Simulation summary

We ran DFT (LDA) on La3Bi2Te(001) (Immm, no. 71) (film 13.8 angstroms in thickness) and found that its work function is 3.72 eV.
When PtAg3(100) (I4/mmm, no. 139) (film 4.0 angstroms in thickness) is calculated with WC, the work function is 4.62 eV.
When Au2Cu(001) (I4/mmm, no. 139) (film 11.4 angstroms in thickness) is calculated with DFT (LDA) (remark: doubtful), the work function is 5.42 eV.
We ran DFT-HSE06 on a two-dimensional crystal of Ni5GeS2 (I4/mmm, no. 139) (2-layer slab) and found that its work function is 5.49 eV.
When RuRh2Pt(100) (I4/mmm, no. 139) (film 7.6 angstroms in thickness) is calculated with HISS+SOC, the work function is 5.29 eV.
We ran DFT-r2SCAN on the (100) surface of YMnSiN (P4/nmm) (7.2 Å film) and found that its work function is 3.74 eV.
When the (101) surface of Ca4SnP (P4/mmm) (12.3 Å film) is calculated with DFT-HSE06, the work function is 2.04 eV.
When V5Ni(010) (Cmmm, no. 65) (film 12.0 angstroms in thickness) is calculated with DFT-HSE06, the work function is 4.67 eV.
When Cr2Rh3Pt4(001) (C2/m, no. 12) (film 15.3 angstroms in thickness) is calculated with DFT (LDA) (remark: not the ground state), the work function is 4.80 eV.
When La5AgIn4(110) (P4/mmm, no. 123) (film 10.4 angstroms in thickness) is calculated with HSE12, the work function is 2.87 eV.
When Sc5Co4Ga(110) (P4/mmm, no. 123) (film 4.4 angstroms in thickness) is calculated with DFT-r2SCAN, the work function is 3.57 eV.
When BaZn2Al(11-20) (R-3m, no. 166) (film 8.8 angstroms in thickness) is calculated with DFT-HSE06, the work function is 3.19 eV.
We ran DFT-PBEsol on a thin (10-10)-oriented layer of GdPdSb (≈8 Å thick, Pd → Pt substitution at the outermost Pd sites) and found that its work function is 4.27 eV.
We ran BEEF-vdW on MoNi2Zn(110) (P4/mmm, no. 123) (film 7.4 angstroms in thickness) and found that its work function is 4.62 eV.
When Ru3PtNi2(100) (Pmma, no. 51) (film 7.4 angstroms in thickness) is calculated with DFT-HSE06, the work function is 5.02 eV.
When a (100) film of LaCoNiP2 (about 8 Å thick, with Sc for the outermost La) is calculated with DFT-PBEsol, the work function is 4.61 eV.
When TiTaNbRu3(110) (P4mm, no. 99) (film 4.3 angstroms in thickness) is calculated with DFT-PBEsol, the work function is 4.46 eV.
When a thin (110)-oriented layer of Ba2AuP (~8 Å thick, indexed on the ordered crystal's axes, outermost P replaced by Sb) is calculated with DFT (LDA) (remark: doubtful), the work function is 3.35 eV.
We ran DFT-HSE06 on Ca2Rh2Sb(100) (C2/c, no. 15) (film 14.4 angstroms in thickness) and found that its work function is 3.24 eV.
When the (010) surface of La3GeS2 (Immm) (8.9 Å film) is calculated with DFT-r2SCAN, the work function is 2.70 eV.
We ran DFT-HSE06 on Fe2Rh3Cu(10-10) (P-3m1, no. 164) (film 3.6 angstroms in thickness) and found that its work function is 4.20 eV.
We ran DFT (LDA) on NpIrSn(10-10) (P-62m, no. 189) (film 12.6 angstroms in thickness) and found that its work function is 3.59 eV.
We ran DFT-r2SCAN on the (11-20) surface of PdNi3 (R-3m) (5.1 Å film) and found that its work function is 4.37 eV.
When AuIn8(100) (I4/mmm, no. 139) (film 9.8 angstroms in thickness) is calculated with MS-B86bl, the work function is 3.71 eV.
We ran DFT-r2SCAN on the (10-10) surface of Ti6In2N (P-3m1) (10.2 Å film) and found that its work function is 4.22 eV.
We ran HISS on Y4SnC2Bi(11-20) (P-6m2, no. 187) (film 7.2 angstroms in thickness) and found that its work function is 2.42 eV.
We ran DFT-HSE06 on FePd8(110) (I4/mmm, no. 139) (film 11.6 angstroms in thickness) and found that its work function is 4.90 eV.
We ran WC on the (100) surface of TiCu2 (Cmcm) (3.9 Å film) and found that its work function is 4.62 eV.
When FePt4Pd(110) (P4/mmm, no. 123) (film 7.7 angstroms in thickness) is calculated with DFT-r2SCAN, the work function is 5.25 eV.
When the (100) surface of LaPdZnGe2 (I-4m2) (8.4 Å film) is calculated with MS-PBEl, the work function is 3.68 eV.
We ran DFT-r2SCAN on a thin (10-10)-oriented layer of CrRh2 (≈12 Å thick, Rh → Ru substitution at the outermost Rh sites) (remark: doubtful) and found that its work function is 4.83 eV.
When BaPd2Ag4(100) (I4/mmm, no. 139) (film 10.5 angstroms in thickness) is calculated with DFT-r2SCAN, the work function is 3.55 eV.